monoclinic LaZr3Si4 (space group No. 6), substitutional Nb impurity at the Zr site (site 2 of 3), doped with 16.7% niobium, biaxially strained by -0.75% in the ordered crystal's own (001) plane
functional: DFT (LDA)
DOS within ~0.4 eV of EF: 0.426 states/eV per atom

TaNbAl6 (space group C2/m)
functional: PET-OMat-S (machine-learned potential)
G_VRH: 91.82 GPa
Hill-averaged Young's modulus: 221.8 GPa
Poisson's ratio from the Hill-averaged bulk and shear moduli: 0.208
longitudinal sound velocity vl (polycrystalline): 6.638 km s⁻¹
transverse elastic wave velocity in the polycrystal: 4.032 km s⁻¹
θD^el: 526.2 K

WSSe, nanosheet
functional: rSCAN
remark: doubtful
electron affinity (EA): 4.09 eV

monoclinic Ga3TeSe2 (space group No. 8), nanosheet, 2-layer slab
functional: PBE+D3(BJ)
valence band maximum below the vacuum level: 5.20 eV

Ni7Au (space group Fm-3m), Zn substituting for Au, 1 in 4
functional: DFT-r2SCAN
DOS within ~0.4 eV of EF: 1.129 states/eV per atom
largest single-site spin moment (m_max): 0.882 μ_B

Li4NH (space group I41/a), (001) surface, 12.3 Å film
functional: DFT-PBEsol
valence band maximum below the vacuum level: 2.45 eV

monoclinic BaSrRh4Ge4 (010) (space group No. 12), 6.3 Å thick
functional: DFT-PBE
remark: doubtful
DOS within ~0.2 eV of EF: 0.511 states/eV per atom

Mg4CaZnCl12, sheet
functional: PBE+D3(BJ)
remark: doubtful: it includes the strain energy of another functional's geometry
mixing energy relative to isostructural Mg2CaCl6 and Mg2ZnCl6 sheets: 4.669 meV atom⁻¹